DFT results

Task: estimate the PET-OMat-S (machine-learned potential) result for RuIrNi2Si8 (P4/mmm).
Answer: incompressibility 153 GPa

Q: What does PBE+D3(BJ) give for BiSb3STe5 (R3m)?
A: The heat of formation is -0.17 eV/atom.

Q: What does GFN1-xTB (tight binding) give for MoW₇ (P-4m2, no. 115) (+3% strain along the [110] axis, no transverse cell relaxation)?
A: The elastic strain energy is 16.95 meV atom⁻¹ and the stress along the uniaxial loading direction (positive for tension) is 9.579 GPa.

Task: estimate the GFN1-xTB (tight binding) result for 27R-SiC (R3m) (+1.2% biaxial strain in the (0001) plane).
Answer: calculated min. direct gap 3.119 eV
In the lab, unstrained SiC (3C, F-43m) shows a smallest direct gap of 6.0 eV (298 K).